At the harmonic transition-state theory on RPBE//rev-vdW-DF2 level, the reaction Cu(acac)2* → Cu(acac)* + acac* on Al-terminated θ-CuAl2(001) precovered with 1.6 CH3CH(CH2)CH3 per nm² (1.83 nm² cell, acac: acetylacetonate) (remark: a bond is so stretched that an adsorbate may be little more than its pieces; the layer rearranges into a lower form than its reference; a pose with a barely broken bond is lower; an adsorbed state may be short-lived; it may split as it lands; the surface itself rearranges; counts from the reactant's rearranged layer; no saddle, as the path falls straight to the products; may be too fast, as any rise to the separated fragments isn't counted) shows a decadic logarithm of the forward rate coefficient in s⁻¹ at 200 °C of 11.1, a decadic logarithm of the forward rate coefficient in s⁻¹ at 300 °C of 11.4 and a decadic logarithm of the forward rate coefficient in s⁻¹ at 400 °C of 11.6.
According to harmonic transition-state theory on optB88-vdW//rev-vdW-DF2, the reaction Al(iPr-amd)Cl* → Al(iPr-amd)* + Cl* on Al/Co-terminated CoAl(110) (iPr-amd: N,N'-diisopropylacetamidinate) (remark: the same calculation in rev-vdW-DF2 missed its lab check on barriers; the program warned about an electronic state) has a decadic logarithm of the forward rate coefficient in s⁻¹ at 200 °C of 11.1, a decadic logarithm of the forward rate coefficient in s⁻¹ at 300 °C of 11.4, a decadic logarithm of the forward rate coefficient in s⁻¹ at 400 °C of 11.6 and a log10 of the reverse rate constant in s⁻¹ at 300 °C, per site at unit coverages of 10.8.
According to harmonic transition-state theory on rev-vdW-DF2, the reaction CH3CCH2N(CH3)CH3* → CH3CCHN(CH3)CH3* + H* on Al/Ni-terminated NiAl(110) (remark: this method missed its lab check on barriers) has a decadic logarithm of the forward rate coefficient in s⁻¹ at 200 °C of 8.6, a decadic logarithm of the forward rate coefficient in s⁻¹ at 300 °C of 9.4, a decadic logarithm of the forward rate coefficient in s⁻¹ at 400 °C of 10.0 and a log10 of the reverse rate constant in s⁻¹ at 300 °C, per site at unit coverages of 6.5.
At the harmonic transition-state theory on optB88-vdW//rev-vdW-DF2 level, the reaction AlF* + H* → Al* + HF* on Al-terminated γ-TiAl(110) (remark: the same calculation in rev-vdW-DF2 missed its lab check on barriers; the saddle has no imaginary mode on a rigid slab) shows a base-10 logarithm of the per-site forward rate constant in s⁻¹ at 200 °C and unit coverages of -16.4, a base-10 logarithm of the per-site forward rate constant in s⁻¹ at 300 °C and unit coverages of -11.1, a base-10 logarithm of the per-site forward rate constant in s⁻¹ at 400 °C and unit coverages of -7.4 and a log10 of the reverse rate constant in s⁻¹ at 300 °C, per site at unit coverages of 10.9.
According to harmonic transition-state theory on RPBE//rev-vdW-DF2, the reaction Ru(dmbd)(CO)3* → Ru(CO)3* + dmbd* on Ru(10-15) (dmbd: 2,3-dimethylbutadiene) (remark: the path may rise further; it probably has a faster way to split; only an estimate, as no saddle converged) has a decadic logarithm of the forward rate coefficient in s⁻¹ at 200 °C of 3.3, a decadic logarithm of the forward rate coefficient in s⁻¹ at 300 °C of 5.2, a decadic logarithm of the forward rate coefficient in s⁻¹ at 400 °C of 6.5, a log10 of the reverse rate constant in s⁻¹ at 300 °C, per site at unit coverages of -14.0 and a log10 of the reactive sticking coefficient at 300 °C of -3.6.
At the harmonic transition-state theory on optB88-vdW//rev-vdW-DF2 level, CHCF2* dissociation to CCF2* + H* at the (111) surface of iridium (remark: the same calculation in rev-vdW-DF2 missed its lab check on barriers) shows a decadic logarithm of the forward rate coefficient in s⁻¹ at 200 °C of 8.5, a decadic logarithm of the forward rate coefficient in s⁻¹ at 300 °C of 9.3, a decadic logarithm of the forward rate coefficient in s⁻¹ at 400 °C of 9.9 and a log10 of the reverse rate constant in s⁻¹ at 300 °C, per site at unit coverages of 7.5.
At the harmonic transition-state theory on rev-vdW-DF2 level, CpTiCl3* + AlCl2* → CpTiCl2* + AlCl3* on the Al-terminated Al3Ti(110) surface (remark: this method missed its lab check on barriers; the path may rise further; only an estimate, as no saddle converged) shows a base-10 logarithm of the per-site forward rate constant in s⁻¹ at 200 °C and unit coverages of 10.9, a base-10 logarithm of the per-site forward rate constant in s⁻¹ at 300 °C and unit coverages of 11.1, a base-10 logarithm of the per-site forward rate constant in s⁻¹ at 400 °C and unit coverages of 11.3 and a log10 of the reverse rate constant in s⁻¹ at 300 °C, per site at unit coverages of 3.2.
According to harmonic transition-state theory on RPBE//rev-vdW-DF2, the reaction C2H4* → 2 CH2* on Mo/Si-terminated tetragonal MoSi2(110) has a decadic logarithm of the forward rate coefficient in s⁻¹ at 200 °C of -0.9, a decadic logarithm of the forward rate coefficient in s⁻¹ at 300 °C of 1.7, a decadic logarithm of the forward rate coefficient in s⁻¹ at 400 °C of 3.6, a log10 of the reverse rate constant in s⁻¹ at 300 °C, per site at unit coverages of 0.8 and a log10 of the reactive sticking coefficient at 300 °C of -12.7.
At the harmonic transition-state theory on RPBE//rev-vdW-DF2 level, CHNH2* → NH2* + CH* on Co/Si-terminated CoSi2(110) shows a decadic logarithm of the forward rate coefficient in s⁻¹ at 200 °C of 1.0, a decadic logarithm of the forward rate coefficient in s⁻¹ at 300 °C of 3.2, a decadic logarithm of the forward rate coefficient in s⁻¹ at 400 °C of 4.7 and a log10 of the reverse rate constant in s⁻¹ at 300 °C, per site at unit coverages of -4.0.
According to harmonic transition-state theory on rev-vdW-DF2, the reaction Mo(PhEt)2* → Mo(cyclo[C(CHCH3)CHCHCHCHCH])(PhEt)* + H* on Mo(110) precovered with 4.6 H per nm² (1.75 nm² cell, PhEt: ethylbenzene) (remark: this method missed its lab check on clean surfaces' barriers; may be too fast, as any rise to the separated fragments isn't counted) has a decadic logarithm of the forward rate coefficient in s⁻¹ at 200 °C of 12.0, a decadic logarithm of the forward rate coefficient in s⁻¹ at 300 °C of 12.2 and a decadic logarithm of the forward rate coefficient in s⁻¹ at 400 °C of 12.4.
According to harmonic transition-state theory on optB88-vdW//rev-vdW-DF2, the reaction CH2* → CH* + H* on Si-terminated MnP-type RhSi(011) (axes b < a < c) (remark: the same calculation in rev-vdW-DF2 missed its lab check on barriers) has a decadic logarithm of the forward rate coefficient in s⁻¹ at 200 °C of -0.8, a decadic logarithm of the forward rate coefficient in s⁻¹ at 300 °C of 1.7, a decadic logarithm of the forward rate coefficient in s⁻¹ at 400 °C of 3.4 and a log10 of the reverse rate constant in s⁻¹ at 300 °C, per site at unit coverages of 7.8.
According to harmonic transition-state theory on r2SCAN+rVV10//rev-vdW-DF2, the elementary step CH3C(C)O* + * → CH3CO* + C* on Rh(111) (remark: the same calculation in rev-vdW-DF2 missed its lab check on barriers; the slab's lower magnetic state isn't used) has a decadic logarithm of the forward rate coefficient in s⁻¹ at 200 °C of 7.2, a decadic logarithm of the forward rate coefficient in s⁻¹ at 300 °C of 8.2, a decadic logarithm of the forward rate coefficient in s⁻¹ at 400 °C of 8.9 and a log10 of the reverse rate constant in s⁻¹ at 300 °C, per site at unit coverages of 5.3.
At the harmonic transition-state theory on r2SCAN+rVV10//rev-vdW-DF2 level, CH4* dissociation to CH3* + H* at the (0001) surface of cobalt (remark: the same calculation in rev-vdW-DF2 missed its lab check on barriers) shows a decadic logarithm of the forward rate coefficient in s⁻¹ at 200 °C of 2.3, a decadic logarithm of the forward rate coefficient in s⁻¹ at 300 °C of 3.8, a decadic logarithm of the forward rate coefficient in s⁻¹ at 400 °C of 4.9, a log10 of the reverse rate constant in s⁻¹ at 300 °C, per site at unit coverages of 2.9 and a log10 of the reactive sticking coefficient at 300 °C of -7.3.
According to harmonic transition-state theory on rev-vdW-DF2, CH2CHO* dissociation to CH2CO* + H* at the (111) surface of copper (remark: this method missed its lab check on barriers) has a decadic logarithm of the forward rate coefficient in s⁻¹ at 200 °C of 4.3, a decadic logarithm of the forward rate coefficient in s⁻¹ at 300 °C of 6.0, a decadic logarithm of the forward rate coefficient in s⁻¹ at 400 °C of 7.3 and a log10 of the reverse rate constant in s⁻¹ at 300 °C, per site at unit coverages of 9.5.
According to harmonic transition-state theory on optB88-vdW//rev-vdW-DF2, the reaction between adsorbed Al(N(CH3)2)2 and adsorbed RuCl4 yielding Al(N(CH3)2)2Cl and RuCl3 adsorbates on aluminum-terminated RuAl(100) (remark: the same calculation in rev-vdW-DF2 missed its lab check on barriers; close to its periodic image, so may depend on the cell's size) has a base-10 logarithm of the per-site forward rate constant in s⁻¹ at 200 °C and unit coverages of 12.3, a base-10 logarithm of the per-site forward rate constant in s⁻¹ at 300 °C and unit coverages of 12.3 and a base-10 logarithm of the per-site forward rate constant in s⁻¹ at 400 °C and unit coverages of 12.4.
According to harmonic transition-state theory on RPBE//rev-vdW-DF2, Al(C2H5)F(ads) → Al(C2H5)(ads) + F(ads) on Al-terminated Al3Ta(110) has a decadic logarithm of the forward rate coefficient in s⁻¹ at 200 °C of 7.2, a decadic logarithm of the forward rate coefficient in s⁻¹ at 300 °C of 8.4 and a decadic logarithm of the forward rate coefficient in s⁻¹ at 400 °C of 9.2.
At the harmonic transition-state theory on rev-vdW-DF2 level, the decomposition of chemisorbed or physisorbed AlHI to surface-bound AlI and H on Al/Ir-terminated IrAl(110) (remark: this method missed its lab check on barriers; a bond is so stretched that an adsorbate may be little more than its pieces) shows a decadic logarithm of the forward rate coefficient in s⁻¹ at 200 °C of 12.2, a decadic logarithm of the forward rate coefficient in s⁻¹ at 300 °C of 12.3 and a decadic logarithm of the forward rate coefficient in s⁻¹ at 400 °C of 12.5.
At the harmonic transition-state theory on RPBE//rev-vdW-DF2 level, the reaction CHNH* → HCN* + H* on Mo/N-terminated β-Mo2N(001) shows a decadic logarithm of the forward rate coefficient in s⁻¹ at 200 °C of 2.8, a decadic logarithm of the forward rate coefficient in s⁻¹ at 300 °C of 4.7, a decadic logarithm of the forward rate coefficient in s⁻¹ at 400 °C of 6.0 and a log10 of the reverse rate constant in s⁻¹ at 300 °C, per site at unit coverages of 3.5.
At the harmonic transition-state theory on optB88-vdW//rev-vdW-DF2 level, the elementary step cyclo[CCH2CCHCHCHCHCH]* → cyclo[CCCH2CCHCHCHCH]* + H* over Si-terminated PtSi(011) (lattice parameters b < a < c) (remark: the same calculation in rev-vdW-DF2 missed its lab check on barriers) shows a decadic logarithm of the forward rate coefficient in s⁻¹ at 200 °C of 1.0, a decadic logarithm of the forward rate coefficient in s⁻¹ at 300 °C of 3.1, a decadic logarithm of the forward rate coefficient in s⁻¹ at 400 °C of 4.6 and a log10 of the reverse rate constant in s⁻¹ at 300 °C, per site at unit coverages of 6.8.
At the harmonic transition-state theory on RPBE//rev-vdW-DF2 level, the reaction cyclo[CH2CH2CH2CH2CH2CH2]* → cyclo[CH2CH2CH2CH2CH2CH]* + H* on Si-terminated TiSi(210) (axes b < c < a) (remark: the reactant is unbound in this method, so this means little) shows a decadic logarithm of the forward rate coefficient in s⁻¹ at 200 °C of -1.2, a decadic logarithm of the forward rate coefficient in s⁻¹ at 300 °C of 1.2 and a decadic logarithm of the forward rate coefficient in s⁻¹ at 400 °C of 2.9.
At the harmonic transition-state theory on optB88-vdW//rev-vdW-DF2 level, H2O(ads) → OH(ads) + H(ads) on Si-terminated NbSi2(10-12) (remark: the same calculation in rev-vdW-DF2 missed its lab check on barriers; a lower path, on which other bonds change too, may exist) shows a decadic logarithm of the forward rate coefficient in s⁻¹ at 200 °C of 6.6, a decadic logarithm of the forward rate coefficient in s⁻¹ at 300 °C of 7.5, a decadic logarithm of the forward rate coefficient in s⁻¹ at 400 °C of 8.1, a log10 of the reverse rate constant in s⁻¹ at 300 °C, per site at unit coverages of -2.9 and a log10 of the reactive sticking coefficient at 300 °C of -3.8.
At the harmonic transition-state theory on rev-vdW-DF2 level, *CH3CHCH → *CH2CHCH + *H on t-WSi2(112) (tetragonal phase, Si-terminated) (remark: this method missed its lab check on barriers) shows a decadic logarithm of the forward rate coefficient in s⁻¹ at 200 °C of 5.8, a decadic logarithm of the forward rate coefficient in s⁻¹ at 300 °C of 6.8, a decadic logarithm of the forward rate coefficient in s⁻¹ at 400 °C of 7.6 and a log10 of the reverse rate constant in s⁻¹ at 300 °C, per site at unit coverages of 4.6.
According to harmonic transition-state theory on r2SCAN+rVV10//rev-vdW-DF2, CH2OH* → CHOH* + H* on the N-terminated ε-TaN(10-11) surface (remark: the same calculation in rev-vdW-DF2 missed its lab check on barriers) has a decadic logarithm of the forward rate coefficient in s⁻¹ at 200 °C of 4.6, a decadic logarithm of the forward rate coefficient in s⁻¹ at 300 °C of 6.0, a decadic logarithm of the forward rate coefficient in s⁻¹ at 400 °C of 7.1 and a log10 of the reverse rate constant in s⁻¹ at 300 °C, per site at unit coverages of 0.3.
According to harmonic transition-state theory on r2SCAN+rVV10//rev-vdW-DF2, SiI2N(C(CH3)(NCH3))(CH3)* → Me-amd* + SiI2* on the Ru/Si-terminated (110) surface of CsCl-type RuSi (Me-amd: N,N'-dimethylacetamidinate) (remark: the same calculation in rev-vdW-DF2 missed its lab check on barriers; further bonds break past the saddle) has a decadic logarithm of the forward rate coefficient in s⁻¹ at 200 °C of 6.4, a decadic logarithm of the forward rate coefficient in s⁻¹ at 300 °C of 7.5, a decadic logarithm of the forward rate coefficient in s⁻¹ at 400 °C of 8.2 and a log10 of the reverse rate constant in s⁻¹ at 300 °C, per site at unit coverages of 10.2.